Calculated properties

Q: What does r2SCAN+U give for Na3Sc2MoO6 in C2/m?
A: The Vzz(Sc) is 2.08 ×10²¹ V/m², the ηQ(Sc) is 0.01, the magnitude of the Sc quadrupole coupling constant is 11.1 MHz, the highest Sc NQR frequency is 2.37 MHz, the Vzz(Mo) is 1.91 ×10²¹ V/m² and the ηQ(Mo) is 0.03.